{"compound": "a-HfO2/a-In3GaZn2O8 stack", "system": "Ga atom (bonded to 3 O at 1.85 to 1.98 Å and 1 Zn at 2.48 Å; 5.2 Å from the defect's centre; 1.1 Å into the amorphous In3GaZn2O8 from the interface) at an O vacancy with added H (charge +1; 0.4 Å into the amorphous HfO2 from the interface) in a stack", "method": "PBEsol ΔSCF on HSE06 geometries", "remark": "atoms' shifts narrowly missed their lab check; one small model of the interface; atoms move off their sites; the passivant doesn't stay bonded at the defect", "ΔBE(Ga 2p) vs. the interior mean of defect-free amorphous In3GaZn2O8 [eV]": -0.09, "initial-state component of the Ga 2p binding-energy shift, referenced to the average peak position inside the pristine a-In3GaZn2O8 [eV]": 0.48, "final-state contribution to the Ga 2p core-level shift relative to the mean line inside defect-free amorphous In3GaZn2O8 [eV]": -0.57}
{"compound": "amorphous oxide of In and Ga in the atomic ratio 1:1", "system": "Ga atom (with a share of the trapped electrons; neighbours O at 1.88, 1.88 and 1.94 Å; nearest metal Ga at 2.58 Å; 1.59 Å from the defect) at an O vacancy (charge 0; the missing O was bonded to 1 In and 2 Ga; nearest metals Ga at 1.5 Å, Ga at 1.6 Å, In at 2.3 Å, In at 3.5 Å and Ga at 3.6 Å)", "method": "HSE06 ΔSCF on r²SCAN geometries", "remark": "not checked against measurements; a learned potential made the glass; includes a lasting rearrangement of the glass", "E_B(Ga 2p) − ⟨E_B(Ga 2p, defect-free film)⟩ [eV]": -0.23}
{"compound": "InGaZnO4 (amorphous)", "system": "Ga atom (with a share of the trapped electrons; neighbours O at 1.93, 1.94 and 2.00 Å; nearest metal In at 2.63 Å; 1.86 Å from the defect) at an O vacancy (charge 0; the missing O was bonded to 1 In and 2 Ga; nearest metals Ga at 1.9 Å, In at 2.2 Å, Ga at 3.0 Å, In at 3.0 Å and Zn at 3.5 Å)", "method": "r²SCAN ΔSCF", "remark": "not checked against measurements; a learned potential made the glass; includes a lasting rearrangement of the glass", "E_B(Ga 2p) − ⟨E_B(Ga 2p, defect-free film)⟩ [eV]": -0.15}
{"compound": "GaN", "system": "complex of a native Ga interstitial and an As atom occupying a N lattice site (Ga_{i}–As_{N}), charge +3, atom: Ga with 3 N at 1.96 to 1.98 Å, 6 Ga at 2.45 to 2.62 Å and 1 As at 2.46 Å, part of the defect", "method": "HSE06 ΔSCF on r²SCAN geometries", "remark": "such values missed their lab check, which had only other elements", "Ga 2p XPS chemical shift relative to the defect-free host [eV]": 2.69}
{"compound": "amorphous Ga-Zn oxide (Ga:Zn = 5:1)", "system": "Ga atom (with a share of the trapped electrons; neighbours O at 1.91, 1.91 and 1.92 Å; nearest metal Ga at 2.48 Å; 2.0 Å from the defect) at an O vacancy holding one H (charge -1; as H on metal; the missing O was bonded to 3 Ga; nearest metals Ga at 1.3 Å, Ga at 2.0 Å, Ga at 2.4 Å, Ga at 3.0 Å and Ga at 3.5 Å)", "method": "r²SCAN ΔSCF", "remark": "not checked against measurements; a learned potential made the glass; metals trap two of the electrons, and in HSE06 such forms are almost never as stable as charge +1; without the cell's charged background, about 0.2 eV higher per unit of positive charge", "E_B(Ga 2p) − ⟨E_B(Ga 2p, defect-free film)⟩ [eV]": -0.69}
{"compound": "amorphous indium gallium zinc oxide with an atomic ratio of In:Ga:Zn = 1:3:6", "system": "metal with a share of the trapped electrons at an O vacancy holding one H (charge -1; with two electrons trapped on metals)", "method": "HSE06 ΔSCF on r²SCAN geometries", "remark": "not checked against measurements; a learned potential made the glass; without the cell's charged background, about 0.2 eV higher per unit of positive charge; some sites may ionize in a larger cell; some sites aren't minima in HSE06; some sites include a lasting rearrangement of the glass; most sites are probably less stable than at charge +1", "mean Ga 2p core-level binding-energy shift over 7 Ga sites (relative to the Ga mean in the defect-free film) [eV]": -0.53, "Ga 2p XPS binding-energy shift from the element's average in the defect-free film (lowest of 7 sites occupied by Ga) [eV]": -0.86, "shift in Ga 2p core-electron binding energy (ΔCEBE) from the Ga average of the film without defects, maximum of 7 gallium sites [eV]": -0.19}
{"compound": "Ga2O3 (amorphous)", "system": "Ga atom (neighbours O at 1.86, 1.88, 2.04 and 2.16 Å; H at 1.64 Å; nearest metal Ga at 3.08 Å; 1.64 Å from the defect) at an O vacancy holding two H (charge +2; as one H on metal and a hydroxyl; the missing O was bonded to 3 Ga; nearest metals Ga at 1.8 Å, Ga at 1.8 Å, Ga at 2.6 Å, Ga at 3.1 Å and Ga at 3.5 Å)", "method": "LAK ΔSCF on r²SCAN geometries", "remark": "not checked against measurements; a learned potential made the glass; without the cell's charged background, about 0.2 eV higher per unit of positive charge", "E_B(Ga 2p) − ⟨E_B(Ga 2p, defect-free film)⟩ [eV]": 0.65}
{"compound": "fully strained Al0.5Ga0.5N epilayer on GaN(0001)", "system": "Ga atom (bonded to 4 N at 1.95 to 1.97 Å; 1.0 Å into the Al0.5Ga0.5N from the interface at the N face (000-1) of GaN) in a stack", "method": "PBEsol ΔSCF on HSE06 geometries", "remark": "atoms' shifts narrowly missed their lab check; one small model of the interface; the alloy is an ordered stand-in; includes this model's interface dipole", "Ga 2p core-electron binding energy shift (ΔCEBE), with the GaN interior average set to zero [eV]": 0.06, "ΔE_B(Ga 2p, initial state) relative to the GaN interior mean [eV]": 0.01, "final-state term of ΔE_B(Ga 2p) relative to the mean line in the GaN interior [eV]": 0.05}
{"compound": "amorphous oxide of Ga and Zn in the atomic ratio 1:2", "system": "Ga atom (with a share of the trapped electrons; neighbours O at 1.88, 1.89 and 1.96 Å; nearest metal Zn at 2.46 Å; 2.29 Å from the defect) at interstitial H (charge -1; as a hydroxyl; nearest metals Ga at 2.3 Å, Zn at 2.3 Å, Zn at 2.4 Å, Zn at 2.6 Å and Zn at 2.7 Å)", "method": "LAK ΔSCF on r²SCAN geometries", "remark": "not checked against measurements; a learned potential made the glass; metals trap two of the electrons, and in HSE06 such forms are almost never as stable as charge +1; includes a lasting rearrangement of the glass; without the cell's charged background, about 0.2 eV higher per unit of positive charge", "E_B(Ga 2p) − ⟨E_B(Ga 2p, defect-free film)⟩ [eV]": -0.63}
{"compound": "amorphous indium gallium zinc oxide with an atomic ratio of In:Ga:Zn = 3:2:1", "system": "Ga atom (with a share of the trapped electrons; neighbours O at 1.85, 1.89 and 1.92 Å; nearest metal In at 2.69 Å; 1.4 Å from the defect) at an O vacancy (charge 0; the missing O was bonded to 3 In and 1 Ga; nearest metals Ga at 1.4 Å, In at 1.8 Å, In at 2.3 Å, In at 2.9 Å and Ga at 3.7 Å)", "method": "HSE06 ΔSCF on r²SCAN geometries", "remark": "not checked against measurements; a learned potential made the glass; the structure isn't a minimum in HSE06", "E_B(Ga 2p) − ⟨E_B(Ga 2p, defect-free film)⟩ [eV]": -0.54}
{"compound": "a-Al2O3/a-In3GaZn2O8 stack", "system": "Ga atom (bonded to 5 O at 1.91 to 2.12 Å; 1.0 Å into the amorphous In3GaZn2O8 from the interface) in a stack", "method": "PBEsol ΔSCF on HSE06 geometries", "remark": "atoms' shifts narrowly missed their lab check; one small model of the interface", "Ga 2p XPS peak shift towards higher binding energy from the average position inside the amorphous In3GaZn2O8 [eV]": 0.35, "initial-state Ga 2p core-level shift with respect to the average line position inside the a-In3GaZn2O8 [eV]": 0.24, "final-state screening component of the Ga 2p XPS shift from the mean line in the bulk-like region of the amorphous In3GaZn2O8 [eV]": 0.11}
{"compound": "amorphous In-Ga-Zn oxide (In:Ga:Zn = 2:1:1)", "system": "Ga atom (neighbours O at 1.82, 1.83, 1.85 and 1.98 Å; nearest metal In at 3.09 Å; 2.33 Å from the defect) at interstitial H (charge +1; as a hydroxyl; nearest metals Ga at 2.3 Å, Zn at 2.5 Å, In at 2.7 Å, Ga at 2.7 Å and Zn at 2.8 Å)", "method": "HSE06 ΔSCF on r²SCAN geometries", "remark": "not checked against measurements; a learned potential made the glass; without the cell's charged background, about 0.2 eV higher per unit of positive charge", "E_B(Ga 2p) − ⟨E_B(Ga 2p, defect-free film)⟩ [eV]": 0.36}